Relaxed structures from a DFT study of Be on Si's site next to Cl on C's site in SiC (P63mc); 4H polytype, on the hexagonal site of C and the quasi-cubic site of Si

They can include metastable forms, forms that only their symmetry keeps from distorting, and reference structures, such as a clean host or a free molecule. Many lattices were held, and may come from another functional. Learned potentials proposed many of the starting structures, and made any amorphous part.

A supercell with the defect (1 Be, 79 C, 1 Cl and 79 Si atoms, net moment 1 μB), relaxed in HSE06:
160
Lattice="-6.1558 10.6622 0 7.6948 -2.6655 -10.0772 -12.3116 -5.3311 0" pbc="T T T"
Si 1.544 -2.648 -10.064
Si 4.613 -2.636 -10.062
Si 0.019 -0.026 -10.073
Si 1.578 2.659 -10.071
Si 0.011 5.34 -10.066
Si -1.289 2.514 -9.972
Be -4.946 2.469 -9.944
Si -3.081 5.881 -9.873
C -6.154 -5.325 -8.19
C -3.076 -5.332 -8.19
C -7.696 -2.665 -8.188
C -4.615 -2.662 -8.19
C -1.538 -2.664 -8.188
C 1.526 -2.653 -8.173
C 4.633 -2.652 -8.173
C -9.234 0 -8.186
C -6.161 -0.002 -8.188
C -3.076 0 -8.187
C 0.002 0.002 -8.184
C 3.076 0.001 -8.187
C -10.772 2.664 -8.188
C -7.697 2.662 -8.188
C -4.631 2.655 -8.168
C -1.53 2.66 -8.167
C 1.544 2.666 -8.182
C -6.152 5.332 -8.189
C 0.001 5.333 -8.183
C -3.076 5.324 -8.129
Si -4.616 -6.221 -7.569
Si -3.077 -3.553 -7.572
Si -0.003 -3.556 -7.558
Si -6.156 -3.549 -7.569
Si -7.693 -0.886 -7.559
Si -4.621 -0.881 -7.569
Si -1.543 -0.889 -7.56
Si 4.619 -0.883 -7.559
Si -9.23 1.779 -7.56
Si -6.146 1.782 -7.559
Si -3.12 1.778 -7.569
Si 3.084 1.776 -7.554
Si -7.689 4.436 -7.571
Si -4.632 4.403 -7.568
Si 1.544 4.445 -7.552
Si -3.079 7.134 -7.552
Si 1.536 -0.887 -7.547
Si 0.02 1.764 -7.531
Si -1.532 4.448 -7.544
Si 0.004 7.117 -7.549
C -7.707 -6.22 -5.667
C -9.235 -3.554 -5.66
C -6.159 -3.552 -5.671
C -3.078 -3.553 -5.671
C -10.774 -0.889 -5.658
C -7.698 -0.89 -5.662
C -4.618 -0.877 -5.67
C -1.54 -0.888 -5.662
C 1.536 -0.885 -5.655
C -12.314 1.777 -5.656
C -9.238 1.777 -5.661
C -6.164 1.773 -5.654
C -3.073 1.778 -5.664
C -10.776 4.441 -5.671
C -7.687 4.437 -5.671
C -4.618 4.446 -5.662
C -1.538 4.443 -5.657
C -6.158 7.108 -5.66
C -3.082 7.118 -5.653
C 0.001 1.776 -5.649
Si -6.173 -5.338 -5.074
Si -4.618 -2.647 -5.083
Si -9.22 5.322 -5.087
Si -9.238 -5.329 -5.031
Si -10.769 -2.663 -5.03
Si -7.699 -2.664 -5.038
Si -1.535 -2.664 -5.047
Si -12.311 0.002 -5.032
Si -9.233 0.001 -5.037
Si -6.162 0.005 -5.042
Si -3.075 0.009 -5.044
Si -0.001 -0.002 -5.031
Si -10.774 2.664 -5.036
Si -7.694 2.66 -5.043
Si -4.618 2.668 -5.05
Si -1.542 2.666 -5.035
Si -6.149 5.33 -5.045
Si -3.083 5.336 -5.043
Si -4.618 8 -5.034
Si -1.543 7.998 -5.032
C -7.696 -2.67 -3.152
C -4.616 -2.653 -3.17
C -6.153 -0.001 -3.152
C -3.079 0.001 -3.152
C -4.615 2.668 -3.156
C -12.328 5.321 -3.177
C -9.22 5.323 -3.172
C -3.077 5.333 -3.151
C -7.694 7.995 -3.151
C -9.234 -5.334 -3.15
C -10.771 -2.666 -3.145
C -12.31 0.002 -3.145
C -9.233 0 -3.147
C -0.003 -0.001 -3.144
C -13.852 2.669 -3.15
C -10.773 2.668 -3.145
C -7.693 2.666 -3.149
C -1.538 2.667 -3.147
C -6.156 5.329 -3.15
C -4.62 7.997 -3.146
Si -10.78 6.213 -2.83
Si -10.771 -4.444 -2.512
Si -7.705 -4.444 -2.483
Si -12.309 -1.775 -2.516
Si -9.231 -1.778 -2.512
Si -6.171 -1.773 -2.526
Si -3.066 -1.769 -2.529
Si -13.85 0.892 -2.515
Si -10.77 0.889 -2.512
Si -7.693 0.887 -2.518
Si -4.617 0.896 -2.524
Si -1.538 0.893 -2.514
Si -12.317 3.546 -2.48
Si -9.232 3.539 -2.528
Si -15.388 3.555 -2.514
Si -6.15 3.552 -2.522
Si -3.077 3.557 -2.521
Si -7.681 6.223 -2.532
Si -4.611 6.222 -2.521
Si -6.152 8.887 -2.515
C -10.786 -4.446 -0.62
C -12.307 -1.772 -0.622
C -9.23 -1.776 -0.619
C -6.198 -1.757 -0.643
C -13.856 0.878 -0.622
C -10.763 0.89 -0.619
C -7.694 0.891 -0.623
C -4.619 0.907 -0.632
C -1.537 0.901 -0.621
C -12.325 3.528 -0.623
C -9.223 3.531 -0.626
C -15.392 3.552 -0.622
C -6.152 3.555 -0.622
C -3.076 3.555 -0.623
C -13.872 6.214 -0.625
Cl -10.822 6.184 -0.609
C -7.672 6.221 -0.625
C -4.607 6.223 -0.624
C -9.189 8.907 -0.641
C -6.155 8.883 -0.62
Si -13.846 -2.658 -0.004
Si -10.77 -2.668 -0.006
Si -7.703 -2.709 -0.003
Si -15.382 -0.003 -0.002
Si -12.309 0.004 -0.006
Si -9.233 -0.004 -0.001
Si -0.005 0.004 -0.001
Si -16.921 2.671 0.001
Si -13.839 2.664 -0.01
Si -10.815 2.674 0.001
Si -4.61 2.67 -0.002
Si -15.382 5.339 -0.01
